1. LiMo$_{3}$N$_{2}$O$_{2}$ (P2$_{1}$/m, #11): r2SCAN density 7.65 g/cm³, energy above competing phases 29 meV/atom, cohesive energy 5.51 eV/atom, states at Fermi level 0.25 per eV per atom
2. Mo31SiO47N (P1): r²SCAN+U density 6.59 g/cm³, energy above competing phases 24 meV/atom